Calculated properties

When tetragonal Cu₂MgS₄Sb (space group I4̄2m) is calculated with DFT-r2SCAN, the enthalpy of formation is -0.6 eV/atom.
When Sr5Ge2Te2 (space group Cmce) is calculated with r2SCAN+rVV10, the modulus of rigidity (G) is 25.9 GPa, the Young's modulus E is 63.5 GPa, the Poisson ratio (ν) is 0.22, the calculated density is 4.74 g/cm³, the bulk modulus is 38.4 GPa and the A_U is 0.16.